Computed values

- K2NiF4-type NiLa$_2$O$_4$, uniaxial ε_[001] = +4.5%, ε$_⊥$ = 0: r²SCAN (remark: not the ground state; doubtful: two programs disagree under PBEsol) energy relative to the unstrained cell 21.71 meV/atom
- quartz-type germanium(IV) oxide, uniaxial ε_[0001] = -3%, ε$_⊥$ = 0: r²SCAN energy relative to the unstrained cell 5.320 meV/atom, uniaxial stress, positive in tension -3.797 GPa
- rock-salt stannous telluride (Fm$\bar{3}$m), under uniaxial strain of -2.4% in the [001] direction: AM05 energy relative to the unstrained cell 7.990 meV/atom, uniaxial stress, positive in tension -3.543 GPa
- SnCdPb$_2$S$_4$ (P4mm), ε$_{biax}$ = +1.5% in the (001) plane: PBEsol energy relative to the unstrained cell 4.368 meV/atom, mean in-plane stress, positive in tension 2.033 GPa
- MgBa$_2$F$_6$ (I4/mmm), [001], [100] shear strain component = +0.75%: PET-OMat-S+D3(BJ) (machine-learned potential) energy relative to the unstrained cell 0.093 meV/atom, shear stress 0.261 GPa
- Hf2ZrTiSe8 (P2), +1.6% biaxial strain in the (100) plane, other dimensions held: r2SCAN+D3(BJ) energy relative to the unstrained cell 5.345 meV/atom, mean in-plane stress, positive in tension 2.251 GPa
- V$_3$WO$_8$ (P2/m), [010], [001] shear strain component = +3.6%: PET-OMat-S (machine-learned potential) (remark: doubtful: it relaxed to a cell whose proportions differ from the given one's by over 8%) energy relative to the unstrained cell 4.484 meV/atom, shear stress 3.668 GPa
- cubic titanium trialuminide, uniaxial ε_[110] = -3%, ε$_⊥$ = 0: EAM (force field) energy relative to the unstrained cell 11.22 meV/atom, uniaxial stress, positive in tension -7.684 GPa